DFT results

With MACE-MPA-0 (machine-learned potential), we obtain for the (101) surface of W5Mo (P4/mmm) (12.0 Å film) a specific surface energy of 3.74 J/m^2.

Calculations on Na3LiC2O6 (#187) with r2SCAN (remark: doubtful: the cell and its end members may not have kept one structure) yield a formation energy referenced to the P63/mmc phases of Na2CO3 and Li2CO3 of 39.07 meV per atom.

Calculations on nitrogen substituting for sulfur (next to 1 Hf and 2 Sn) in Hf2NbSnS8 (#10) (1 in 16) with HISS yield an electronic DOS in a window of about ±0.4 eV centered on the Fermi energy of 0.102 states/eV per atom.

Calculations on the (110) surface of TiNbO4 (#109) (4.7 Å film) with LDA (remark: doubtful: it includes the strain energy of another functional's geometry) yield a specific surface energy of 1.35 J/m^2.

With HSE06+D3(BJ), we obtain for TiS3 (#11) a calculated widest gap in the density of states around E_F of 1.096 eV and a calculated gap between the highest occupied and lowest unoccupied levels of 1.096 eV. In the lab, TiS3 (P21/m) shows a band gap of 1.3 eV.

With r2SCAN, we obtain for K substituting for Ba in BaP3 (P21/c) (1 in 8) a calculated widest gap in the density of states around E_F of 1.438 eV and a calculated gap between the highest occupied and lowest unoccupied levels of 0.000 eV.

With SevenNet-0 (machine-learned potential), we obtain for P substituting for Se in BaAg2SnS3Se (P1) (1 in 4) a substitution energy of 1.20 eV.

With r2SCAN, we obtain for the (010) surface of BaPdCl4 (#60) (6.2 Å film) an electron affinity of 4.29 eV.

With HSE06, we obtain for the (001) surface of tolovkite (IrSbS) (P213) (9.0 Å film) an ionization potential of 5.25 eV.

Calculations on a neutral germanium monovacancy (5-fold site) in La3Pt4Ge4 (#71) (33-atom cell) with r2SCAN yield an electronic DOS in a window of about ±0.4 eV centered on the Fermi energy of 0.589 states/eV per atom.

Calculations on a neutral tantalum-on-silicon antisite defect in ordered TaSi0.5Ge0.5 (#25) (32-atom cell, from the pure elements) with MACE-MPA-0 (machine-learned potential) (remark: doubtful: it relaxed to a cell whose proportions differ from the given one's by over 8%) yield a defect formation enthalpy ΔH_f of -0.03 eV.

With r2SCAN+D3(BJ)-ATM, we obtain for yttrium substituting for tantalum in Ta2O5 (#65) (1 in 8) a calculated widest gap in the density of states around E_F of 2.536 eV and a calculated gap between the highest occupied and lowest unoccupied levels of 0.000 eV. Experiment gives undoped Ta2O5 (phase not stated) a band gap of 3.9 eV.

Calculations on the (11-20) surface of CsTlO2 (#166) (5.3 Å film) with MVS yield an ionization potential of 4.22 eV.

Calculations on BaPdSe2 (#63) with WC yield an enthalpy of formation of -1.24 eV atom⁻¹.

Calculations on the (11-20) surface of MnFePdNi (#156) (7.7 Å film) with HSE06 yield a calculated band gap E_g of 0.00 eV.

Calculations on a neutral magnesium-on-indium antisite defect (6-fold site) in MgCdIn4O8 (#160) (28-atom cell) with HSE06 yield a calculated widest gap in the density of states around E_F of 1.421 eV, a calculated gap between the highest occupied and lowest unoccupied levels of 0.417 eV, a total spin magnetic moment of the cell of 1 Bohr magnetons and a max. atomic spin moment m_s of 0.340 Bohr magnetons.

Calculations on neutral oxygen in an interstitial position in In2NP (#8) (36-atom cell, from the pure elements) with PBEsol yield a defect formation enthalpy ΔH_f of -1.53 eV.

With HSE06, we obtain for a (100) thin film of HfPt2Cu (about 8 Å thick ({110} on the underlying tetragonal axes), with Li for the outermost Cu) a calculated band gap E_g of 0.00 eV.

Calculations on the (010) surface of V3C2 (Cmcm) (18.6 Å film) with PBEsol yield a work function φ of 4.66 eV.

Calculations on the (100) surface of Ti3CN2 (#129) (9.0 Å film) with MS1 yield an electronic DOS in a window of about ±0.2 eV centered on the Fermi energy of 0.396 states/eV per atom.

Calculations on Al substituting for Ga in Pt2AgGa (P4/mmm) (1 in 8) with r2SCAN yield an electronic DOS in a window of about ±0.4 eV centered on the Fermi energy of 0.243 states/eV per atom.

Calculations on a neutral tin monovacancy in Zn3Sn2O7 (#36) (48-atom cell, from the pure elements) with PBEsol yield a defect formation enthalpy ΔH_f of 10.18 eV.

Calculations on the (001) surface of NaCl-type CeO (9.8 Å film) with GAM yield an electronic DOS in a window of about ±0.2 eV centered on the Fermi energy of 5.325 states/eV per atom.

With HSE06, we obtain for ScV2Ga4 (#139) a calculated band gap E_g of 0.00 eV.